Simulation summary

Q: What does RPBE on rescaled rev-vdW-DF2 geometries give for F absorbed interstitially below the stepped Rh(211) surface (1.4 F atoms/nm², most stable site up to 2.15 Å deep) (remark: the same calculation in rev-vdW-DF2 missed its lab check on pure metals; a host atom moved far off its site)?
A: The energy of absorption per F atom from HF gas, releasing ½ H2 gas (negative for exothermic uptake) is 3.97 eV and the energy relative to adsorbed F is 4.26 eV.

Q: What does r2SCAN+rVV10 on rescaled rev-vdW-DF2 geometries give for P absorbed interstitially just under the (100) surface of W (1.2 P atoms/nm², most stable site 2.15 to 4.3 Å deep) (remark: the same calculation in rev-vdW-DF2 missed its lab check on pure metals; metastable, as a structure with a displaced host atom lies over 1 eV lower)?
A: The solution energy of phosphorus with respect to gaseous PH3 less 3/2 H2 (exothermic negative) is 5.04 eV and the energy relative to adsorbed P is 8.65 eV.